Computed values

gas-phase DEA pathway of HfF4(C2H4) with HfF4⁻ as the ionic fragment and C2H4 as the neutral fragment by B2GP-PLYP-D3(BJ)//ωB97X-D3(BJ) (remark: not checked against measurements) → thermochemical threshold energy at 0 K -0.02 eV
gas-phase reaction e + Ti(OH) → Ti⁺ + OH + 2e by B2GP-PLYP-D3(BJ)//ωB97X-D3(BJ) (remark: not checked against measurements; a ground state's spin is unsure) → thermochemical threshold energy at 0 K 11.17 eV
gas-phase dissociative ionization e⁻ + BF3(py) → BF2(py) + F⁺ + 2 e⁻, py: pyridine by B2GP-PLYP-D3(BJ)//ωB97X-D3(BJ) (remark: not checked against measurements) → thermochemical threshold energy at 0 K 23.24 eV
gas-phase dissociative electron attachment e⁻ + SiH3(nBu) → SiH3⁻ + nBu by B2GP-PLYP-D3(BJ)//ωB97X-D3(BJ) (remark: not checked against measurements) → thermochemical threshold energy at 0 K 2.31 eV
the gas-phase dissociative electron attachment e⁻ + CF2=C=CF2 → C3F3⁻ + F, parent molecule: tetrafluoroallene by r²SCAN-D4//ωB97X-D3(BJ) (remark: not checked against measurements) → thermochemical threshold energy at 0 K 3.11 eV
gas-phase DEA reaction MoBr(CO)2 + e⁻ → Mo(CO)2⁻ + Br by ωB97M-V//ωB97X-D3(BJ) (remark: not checked against measurements; unsure, as CCSD(T) disagrees; a ground state's spin is unsure) → thermochemical threshold energy at 0 K 2.72 eV
neutral loss of CH3 on electron ionization of gaseous C2H5F (products: CH2F⁺ + CH3 + 2 e⁻), parent molecule: fluoroethane by B2GP-PLYP-D3(BJ)//ωB97X-D3(BJ) (remark: this method's mean absolute error is over its lab check's limit) → thermochemical threshold energy at 0 K 12.84 eV
gas-phase dissociative ionization e⁻ + Ru(MeCp)2 → Ru(MeCp) + MeCp⁺ + 2 e⁻ by ωB97M-V//ωB97X-D3(BJ) (remark: not checked against measurements; a ground state's spin is unsure) → thermochemical threshold energy at 0 K 13.86 eV
gas-phase electron–NbOCl2 collision process yielding the NbCl2⁺ fragment ion, a neutral O atom and 2 free electrons by B2GP-PLYP-D3(BJ)//ωB97X-D3(BJ) (remark: not checked against measurements) → thermochemical threshold energy at 0 K 15.55 eV
gas-phase electron–TiF3(NH2) collision process yielding the TiF2(NH2)⁺ fragment ion, a neutral F atom and 2 free electrons by PBE0-D3(BJ)//ωB97X-D3(BJ) (remark: not checked against measurements) → thermochemical threshold energy at 0 K 13.76 eV
gas-phase dissociative electron attachment e⁻ + Co(MeCp)2 → Co(MeCp)⁻ + MeCp by B2GP-PLYP-D3(BJ)//ωB97X-D3(BJ) (remark: not checked against measurements) → thermochemical threshold energy at 0 K 3.04 eV
the gas-phase dissociative electron attachment e⁻ + IrCp(CO)2 → IrCp(CO)⁻ + CO by r²SCAN-D4//ωB97X-D3(BJ) (remark: not checked against measurements) → thermochemical threshold energy at 0 K 1.51 eV
gas-phase dissociative ionization e⁻ + Si(iPr)Cl2 → Si(iPr)Cl⁺ + Cl + 2 e⁻ by B2GP-PLYP-D3(BJ)//ωB97X-D3(BJ) (remark: not checked against measurements) → thermochemical threshold energy at 0 K 11.50 eV
gas-phase ion-pair formation e⁻ + EtOH → CH2CH2OH⁺ (rearranged) + H⁻ + e⁻, parent molecule: ethanol by CCSD(T)//ωB97X-D3(BJ) (remark: not checked against measurements) → thermochemical threshold energy at 0 K 10.02 eV
gas-phase ion-pair production with cation rearrangement (e⁻ + Mo(CF3)Cl5 → Mo(CF3)Cl4⁺ + Cl⁻ + e⁻) by B2GP-PLYP-D3(BJ)//ωB97X-D3(BJ) (remark: not checked against measurements) → thermochemical threshold energy at 0 K 6.79 eV
ionizing collision of an electron with a free WOF4(AsH3) molecule producing WF4(AsH3) + O⁺ + 2e by B2GP-PLYP-D3(BJ)//ωB97X-D3(BJ) (remark: not checked against measurements) → thermochemical threshold energy at 0 K 21.08 eV